Q: What does r2SCAN with HSE06 band edges give for PtRu on a zirconia substrate (remark: a learned potential made the glass; doubtful)?
A: The Schottky barrier to the valence band is 3.15 eV.

Task: estimate the r2SCAN with HSE06 band edges result for Al3Ba on a silica substrate (remark: a learned potential made the glass; doubtful).
Answer: Schottky barrier to the valence band 6.27 eV

Task: estimate the r2SCAN with HSE06 band edges result for Pt3Mg on a silica substrate (remark: a learned potential made the glass; doubtful).
Answer: Schottky barrier to the valence band 5.21 eV

Task: estimate the r2SCAN with HSE06 band edges result for CaIr on a hafnium oxide substrate (remark: a learned potential made the glass; doubtful).
Answer: Schottky barrier to the valence band 4.51 eV

Q: What does r2SCAN with hybrid band edges give for amorphous Al0.5Y0.5O1.09N0.27 on 4H-SiC (remark: a learned potential made the glass)?
A: The ΔE_v (hole barrier) is 1.25 eV.

Task: estimate the r2SCAN with hybrid band edges result for the Sc0.8Hf0.2O1.6/4H-SiC heterojunction (remark: a learned potential made the glass).
Answer: ΔE_v (hole barrier) 2.29 eV

Task: estimate the r2SCAN with hybrid band edges result for the Ti0.9Y0.1O1.95/4H-SiC heterojunction (remark: a learned potential made the glass).
Answer: ΔE_v (hole barrier) 1.99 eV

Task: estimate the r2SCAN with HSE06 band edges result for IrLa on amorphous Al2O3 (remark: a learned potential made the glass; doubtful).
Answer: Schottky barrier to the valence band 4.97 eV

Q: What does r2SCAN with hybrid band edges give for the BYO3/4H-SiC heterojunction (remark: a learned potential made the glass)?
A: The ΔE_v (hole barrier) is 2.61 eV.

Task: estimate the r2SCAN with HSE06 band edges result for platinum silicide on an alumina substrate (remark: a learned potential made the glass; doubtful).
Answer: Schottky barrier to the valence band 3.88 eV

Q: What does r2SCAN with HSE06 band edges give for Pt3Sb on amorphous SiO2 (remark: a learned potential made the glass; doubtful)?
A: The Schottky barrier to the valence band is 4.48 eV.

Task: estimate the r2SCAN with HSE06 band edges result for Cd3Hf on amorphous HfO2 (remark: a learned potential made the glass; doubtful).
Answer: Schottky barrier to the valence band 4.26 eV

Task: estimate the r2SCAN with HSE06 band edges result for BaSn on amorphous SiO2 (remark: a learned potential made the glass; doubtful).
Answer: Schottky barrier to the valence band 6.38 eV

Q: What does r2SCAN with HSE06 band edges give for AlPt on a hafnium oxide substrate (remark: a learned potential made the glass; doubtful)?
A: The Schottky barrier to the valence band is 3.75 eV.

Task: estimate the r2SCAN+rVV10 with HSE06 band edges result for Fm-3m Pt(110) on I4mm Pb2ZrTiO6(110) [perovskite (100)] (remark: this method failed a lab check: a barrier's change between two metals on one substrate).
Answer: Schottky barrier to the valence band 1.95 eV

Task: estimate the r2SCAN with HSE06 band edges result for Sr3Pt on an alumina substrate (remark: a learned potential made the glass; doubtful).
Answer: Schottky barrier to the valence band 5.22 eV

Task: estimate the r2SCAN with hybrid band edges result for the Si0.6Y0.4O1.31N0.33/4H-SiC heterojunction (remark: a learned potential made the glass).
Answer: ΔE_v (hole barrier) 1.44 eV

Task: estimate the r2SCAN with HSE06 band edges result for Os3Hf on a zirconia substrate (remark: a learned potential made the glass; doubtful).
Answer: Schottky barrier to the valence band 3.75 eV

Q: What does r2SCAN with hybrid band edges give for the Si0.8Ti0.2O1.45N0.36/gallium nitride heterojunction (remark: a learned potential made the glass)?
A: The ΔE_v (hole barrier) is 0.221 eV.

Q: What does r2SCAN+rVV10 with HSE06 band edges give for monolayer Bi2Se3 on VS2 (remark: this method failed a lab check: a barrier's change between two contacts, against spectra)?
A: The Schottky barrier to the valence band is 0.827 eV.

Task: estimate the r2SCAN+rVV10 with HSE06 band edges result for the titanium nitride (100)/lead iodide monolayer contact (remark: this method failed a lab check: a barrier's change between two contacts, against spectra).
Answer: Schottky barrier to the valence band 3.19 eV

Q: What does r2SCAN with HSE06 band edges give for BaTa on an alumina substrate (remark: a learned potential made the glass; doubtful)?
A: The Schottky barrier to the valence band is 5.11 eV.

Q: What does r2SCAN with HSE06 band edges give for AuCu on amorphous SiO2 (remark: a learned potential made the glass; doubtful)?
A: The Schottky barrier to the valence band is 4.74 eV.

Q: What does r2SCAN with hybrid band edges give for amorphous Mg2Ta2O7 on 4H-SiC (remark: a learned potential made the glass)?
A: The ΔE_v (hole barrier) is 2.54 eV.